With DFT (r2SCAN), we obtain for Ir1 Ni2 Sr1 (space group R-3m) an orbital-resolved DOS at EF for Sr 4d (eV⁻¹ per Sr atom) of 0.11, an orbital-resolved DOS at EF for Ni 3d (eV⁻¹ per Ni atom) of 1.42 and an orbital-resolved DOS at EF for Ir 5d (eV⁻¹ per Ir atom) of 1.88.